DFT results

crystal; symmetry; theory; result
Pt8Ga2Ge; C2/m; DFT-r2SCAN; "ε2^inter(3 eV) 13; ε2^inter(5 eV) 7.7"
Mg2Pd3Ti; Cmmm; DFT-r2SCAN; "ε2^inter(3 eV) 11; ε2^inter(5 eV) 7.0"
Cu6SiZn; P-6m2; DFT-r2SCAN; "ε2^inter(3 eV) 10; ε2^inter(5 eV) 7.6"
HfNi6Zr; P6_3/mmc; DFT-r2SCAN; "ε2^inter(0.5 eV) 11; ε2^inter(0.75 eV) 19; ε2^inter(1 eV) 22; ε2^inter(1.25 eV) 28; ε2^inter(1.5 eV) 32; ε2^inter(2 eV) 38"